C18H22Br4Hg2S2 in P-1; r2SCAN+rVV10; NN C–H separation: 1.08 angstrom; closest C–C contact distance: 1.39 angstrom; NN C–S separation: 1.81 angstrom; NN Hg–S separation: 2.54 angstrom; NN Hg–Br separation: 2.56 angstrom
CeHfGe2O8 in I-4m2; r²SCAN; electric field gradient V_zz at Ce: 13.9 ×10²¹ V/m²; EFG asymmetry parameter η at the Ce site: 0.00; electric field gradient V_zz at Hf: 6.85 ×10²¹ V/m²; EFG asymmetry parameter η at the Hf site: 0.00; absolute value of eQV_zz/h at the hafnium nucleus: 558 MHz; highest nuclear quadrupole resonance frequency of hafnium: 120 MHz
MgZn5Al in Pnma; r²SCAN; Fermi-level DOS projected onto Zn 3d orbitals (per eV per Zn atom): 0.008; Fermi-level DOS projected onto Al 3p orbitals (per eV per Al atom): 0.24
Pa2RbBr8 in P-1; r2SCAN+rVV10; heat of formation: -1.73 eV per atom
IrCa2Ba in Cmcm; r2SCAN+rVV10; unscreened Drude ħω_p: 2.73 eV; unscreened plasma energy (minimum over polarisation directions): 2.53 eV; lowest plasmon energy: 8.79 eV; −ε′/ε″ (633 nm): 0.06; fraction of incident sunlight absorbed by an opaque specimen: 50 %; fraction of daylight transmitted by a 10-nm-thick film: 34 %
CrMnF4 in P2_1/c; r2SCAN+U; maximum spin moment within an atomic sphere: 4.22 μB; mean spin-splitting energy over the uppermost 1 eV of the occupied bands: 0.013 eV; mean spin splitting ⟨ΔE_s⟩ of the empty bands (lowest 1 eV): 0.028 eV; energy change from the most favourable altermagnetic order to the most favourable competing order: 0.8 meV per magnetic atom
CsCuIn2Br8 in R-3; r2SCAN+rVV10; NN In–Br separation: 2.53 angstrom; NN Cu–Br separation: 2.65 angstrom; NN Cs–Br separation: 3.91 angstrom
SnPdCa in Pnma; r²SCAN; calculated band-gap energy: 0.00 eV
Cr2YbSi2 in I4/mmm; r²SCAN; Yb 5d orbital occupancy per atom: 2.1; DOS-weighted average of E − E_F over occupied Yb 5d states: -3.48 eV; Yb 4f orbital occupancy per atom: 13.6; DOS-weighted average of E − E_F over occupied Yb 4f states: -0.68 eV; Cr 3d orbital occupancy per atom: 5.0; DOS-weighted average of E − E_F over occupied Cr 3d states: -1.98 eV
Fe9Ti2Y in R-3m; r²SCAN; local magnetic moment on Y: -0.33 μB; local magnetic moment on Ti: -1.29 μB
Sr2PtSi3 in Fmmm; r²SCAN; avg. Bader charge (Sr): 1.41 e; avg. Bader charge (Pt): -1.75 e; avg. Bader charge (Si): -0.36 e
PbYIO6 in P-31c; r²SCAN; hydrostatic pressure coefficient of the energy gap: -20.5 meV/GPa; calculated hydrostatic deformation potential of the gap (dE_g/dlnV): 1.51 eV; calculated a_V (lowest direct gap): 1.51 eV; bulk modulus −V(∂P/∂V): 73.4 GPa
YZrCu4Si4 in P4/mmm; r²SCAN; ħω_p: 4.15 eV; root-mean-square Fermi velocity: 6.63 ×10⁵ m/s; electrical resistivity times electron MFP: 20.1 ×10⁻¹⁶ Ω m²; smallest principal plasma frequency: 4.11 eV; largest intraband plasma frequency: 4.24 eV; electrical resistivity times electron mean free path (ρ·λ) for transport along the best axis: 18.3 ×10⁻¹⁶ Ω m²
Cu5Pd6Se in Immm; r²SCAN; reflectance at a wavelength of 450 nm: 54 %; reflectance at a wavelength of 550 nm: 59 %; reflectance at a wavelength of 633 nm: 62 %; reflectance at a wavelength of 650 nm: 63 %
Zr2ZnSb in P21/m; r²SCAN; density of electronic states at ε_F: 0.49 per eV per atom
ScMg3Co8 in P3m1; r²SCAN; electric field gradient V_zz at Sc: -0.61 ×10²¹ V/m²; EFG asymmetry parameter η at the Sc site: 0.00; absolute value of eQV_zz/h at the scandium nucleus: 3.23 MHz; highest nuclear quadrupole resonance frequency of scandium: 0.693 MHz